Computed values

AM05 predicts that a (100) film of TaW (about 8 Å thick, with V for the outermost Ta) has a work function of 3.64 eV. rev-vdW-DF2 predicts that a freestanding sheet of rhombohedral GeSb₂Te₄ (R3m) (1 layer) (remark: doubtful) has an E_vac − E_VBM of 5.32 eV. PBE predicts that a (001)-oriented delta-HfN surface (9.1 Å film) has a density of states N(E) averaged over approximately EF ± 0.2 eV of 0.453 states/eV per atom. PBE predicts that a (100)-oriented tetragonal Sr₂Pb₃ surface (P4/mbm) (16.9 Å film) has a work function of 3.08 eV. PBEsol gives oxygen at the nitrogen position (site 6 of 8) in monoclinic GeSi₅N₈ (Pm) (1 in 24) (remark: doubtful) a substitution energy E_sub of 0.96 eV. PBEsol predicts that monoclinic BiSc₂SbSe₂Te₄ (Pm) has an average electron effective mass of 0.39 m_0. PBE+D3 predicts that alpha-cristobalite SiO2 (P41212) has a theoretical largest gap near EF of 5.622 eV and a theoretical ε(lowest unoccupied) − ε(highest occupied) of 5.622 eV. As measured, SiO2 (phase not stated) has a band gap of 9.0 eV (indirect). PET-OMat-S (machine-learned potential) predicts that trigonal TiMoC (P3m1) (remark: without LO-TO splitting) has a top zone-centre optical mode of 683 cm^-1. PBE predicts that a (100)-oriented orthorhombic In₂Ga₂AlAs₅ surface (Imm2) (6.2 Å film) (remark: doubtful: it includes the strain energy of another functional's geometry) has a surface formation energy of 0.57 J/m^2. HSE06 gives antiperovskite Co₃InN a highest spin moment of any atom of 1.066 μ_B. PBEsol gives a (112̄0)-oriented slab of ZrWC₂ (about 9 Å thick (on the ordered crystal's own axes), with Mo for the outermost W) a density of states N(E) averaged over approximately EF ± 0.2 eV of 0.585 states/eV per atom. PBE predicts that niobium at the zirconium position in FeB-type ZrSi (under -0.75% of biaxial strain in the (010) plane, 6.25% Nb) has a lattice parameter a of 6.965 Å, a unit-cell parameter b of 3.802 Å, a cell parameter along the c axis of 5.282 Å, an average distance from the dopant site to its 7 nearest neighbors of 2.745 Å and a relative change in volume per atom of -0.529 %. HSE06@PBE predicts that a (100)-oriented tetragonal Li₂PbGeS₄ surface (I4̄2m) (6.5 Å film) has a theoretical Eg of 2.77 eV. Experiment gives bulk Li2PbGeS4 (tetragonal, I-42m) a band gap of 2.41 eV. MEAM (force field) gives a (001)-oriented Cu surface (5.4 Å film) a surface formation energy of 1.37 J/m^2. Experiment gives Cu (Fm-3m) a mean surface energy of 1.6 J/m² (just below melting point, approximate). PBE gives a neutral vacant hafnium site (site 3 of 4) in orthorhombic MgHf₂Zr (Pmm2) (24-atom cell) a density of states N(E) averaged over approximately EF ± 0.4 eV of 1.078 states/eV per atom. PBEsol predicts that a (101̄0)-oriented trigonal MnZnSe₂ surface (P3̄m1) (9.8 Å film) has a density of states N(E) averaged over approximately EF ± 0.2 eV of 0.303 states/eV per atom, a spin polarization ratio near the Fermi energy of -5.15 % and a highest spin moment of any atom of 4.059 μ_B. PET-OMat-S (machine-learned potential) predicts that monoclinic Ta₃Nb₃As₂P₄ (Cm) has an arithmetic mean of the Voigt and Reuss shear moduli of 103.0 GPa and a Hill-averaged Young's modulus of 261.1 GPa. HSE06 gives monoclinic Hf₂Sn₂S₇Se (Cm) a theoretical largest gap near EF of 1.017 eV and a theoretical ε(lowest unoccupied) − ε(highest occupied) of 1.017 eV. SevenNet-0 (machine-learned potential) predicts that Hg4SeS3 (P-43m) has a volume per atom of 28.0 Å3/atom. PET-OMat-S (machine-learned potential) predicts that a neutral Li interstitial in Na3AuS2 (R-3c) (24-atom cell, from the pure elements) has a formation energy of -0.04 eV. HSE06 predicts that the (100) surface of ZrTiO4 (I-4m2) (5.8 Å film) has an electron affinity of 3.38 eV. PBE gives the (110) surface of PtCuAl4 (Cmme) (4.4 Å film) a work function of 4.18 eV. PW91 gives cadmium at the gallium position in rhombohedral InGaPSb (R3m) (25% Cd) a density of states N(E) averaged over approximately EF ± 0.4 eV of 0.164 states/eV per atom. MACE-MPA-0 (machine-learned potential) gives Na4B2O5 (C2/c) a formation enthalpy of -2.21 eV atom⁻¹. PBE+rVV10L predicts that tetragonal Ta₂Ti₂PN₃ (I4/mmm) (remark: doubtful: it includes the strain energy of another functional's geometry) has an excess enthalpy over a mechanical mixture of P4/mmm TaTiN₂ and P4/mmm TaTiP₂ of 269.9 meV/atom. PBE+D3(BJ) gives chlorine at the sulfur position (next to 3 Mo) in trigonal TaMoS₂Se₂ (P3m1) (under -1.5% of biaxial strain in the (0001) plane, 1 in 8) a lattice parameter a of 3.241 Å, a cell parameter along the c axis of 12.27 Å, an average distance from the dopant site to its 3 nearest neighbors of 2.471 Å and a relative change in volume per atom of -1.174 %. r²SCAN gives a neutral vacant silicon site in FeB-type LaSi (32-atom cell) a maximum host-atom displacement of 0.123 Å. PET-OMat-S (machine-learned potential) gives a (110)-oriented monoclinic SrCaN surface (P2/m) (9.5 Å film) a surface formation energy of 0.38 J/m^2. WC gives K2NiF4 (I4/mmm) a highest spin moment of any atom of 1.602 μ_B. Measurements on it find an ordered moment of 2 μB (K2NiF4 type, for Ni). PBE predicts that a neutral vacant silver site in hexagonal LaAgO₂ (P6₃/mmc) (32-atom cell) has an average outward relaxation of the first-neighbor shell around the defect of 0.195 Å and a maximum host-atom displacement of 0.195 Å. MACE-MPA-0+D3(BJ) (machine-learned potential) gives MgCd3Se2TeS (Pm) an excess enthalpy over a mechanical mixture of Pm MgCd₃Se₂Te₂ and Pm MgCd₃Se₂S₂ of 6.545 meV/atom. HSE06@PBE predicts that a (112̄0)-oriented CuPt-ordered Ga₂PAs surface (7.8 Å film) has an electron affinity of 3.81 eV.